Simulation summary

Formula	Space group	System	Functional	Remark	Result
K2 Pt1 S2	Immm, orthorhombic	(010) face, slab thickness = 13.7 Å	DFT-PBE	-	VBM depth below vacuum 3.96 eV
Ni3CuSn2	P-6m2	(11-20) surface, 4.3 Å film	DFT-PBE	-	work function 4.39 eV
β-trigermanium tetranitride	-	(0001) face, slab thickness = 6.2 Å	PBE+D3	-	VBM depth below vacuum 5.99 eV
ordered KO3Br0.5Cl0.5	R3m, rhombohedral	neutral Cl monovacancy (VCl), 70-site supercell	DFT-PBEsol	-	calculated widest band gap in the vicinity of the Fermi level 2.058 eV; calculated energy separation between the highest filled and lowest empty states 1.091 eV
C1 Hf2 N1	R-3m, rhombohedral	(11-20) face, slab thickness = 6.4 Å	DFT-PBEsol	-	density of states N(E) averaged over approximately EF ± 0.2 eV 0.548 states/eV per atom
alpha-quartz beryllium difluoride	P3121, trigonal	(0001) face, slab thickness = 7.0 Å	DFT-r2SCAN	-	γ_surf 0.95 J m⁻²
Ge3 Pd3 Ta1 Ti2	Amm2, orthorhombic	-	DFT (LDA)	doubtful: it includes the strain energy of another functional's geometry	formation enthalpy -0.65 eV/atom
H8 La1 O8 Y7	P4mm, tetragonal	-	DFT (LDA)	doubtful: it includes the strain energy of another functional's geometry	formation enthalpy -2.55 eV/atom
Ca1 Co4 Si4 Zr1	C2/m, monoclinic	neutral Co monovacancy (VCo) (site 1 of 2), 30-site supercell	DFT-PBE	-	density of states N(E) averaged over approximately EF ± 0.4 eV 0.577 states/eV per atom
As4 Au1 Pt3 Sr4	Pmm2, orthorhombic	neutral Pt monovacancy (VPt) (site 2 of 3), 24-site supercell	DFT-PBEsol	doubtful	density of states N(E) averaged over approximately EF ± 0.4 eV 0.401 states/eV per atom
SrHfSb2Te2	Pmm2	neutral Hf interstitial, under -0.75% of biaxial strain in the (100) plane (on the ordered crystal's own axes), 24-atom cell	DFT-PBEsol	-	maximum atomic displacement in the host lattice 0.604 Å
HfZrN2	P-6m2	(11-20) surface, 4.7 Å film	vdW-DF-cx	-	density of states N(E) averaged over approximately EF ± 0.2 eV 0.630 states/eV per atom
1T-PtSSe	-	neutral Cu in an interstitial position (Cu_i), 27-site supercell	vdW-DF2	-	density of states N(E) averaged over approximately EF ± 0.4 eV 0.261 states/eV per atom
ordered GeS0.5Te0.125Se0.375	Cm, monoclinic	-	revPBE	-	electron effective mass 0.30 mₑ
tripotassium phosphide (K3P)	P63/mmc, hexagonal	(0001) face, slab thickness = 4.9 Å	PBE0@PBE	-	calculated bandgap energy 1.48 eV
dicobalt boride (Co2B)	I4/mcm, tetragonal	(101) face, slab thickness = 8.1 Å	DFT-PBE	-	density of states N(E) averaged over approximately EF ± 0.2 eV 1.179 states/eV per atom; spin polarization near the Fermi level -58.11 %; maximum atom-resolved spin moment 1.315 μ_B